First-principles data

* m-hafnium oxide, Ti substituting for Hf adjacent to Sr substituting for Hf (Ti_Hf–Sr_Hf), charge -1, spin 1/2, about C1 symmetry, nucleus: Hf with 7 O at 2.02 to 2.30 Å, 2.13 Å from the atom with the most spin: DD-PBE0 on HSE06 geometries (remark: this charge is never the stable one; the isotropic part lacks core polarization) Hf-177 isotropic HFCC -11.1 MHz, ¹⁷⁷Hf dipolar HFC A_dip (A∥ = A_iso + 2A_dip) 0.75 MHz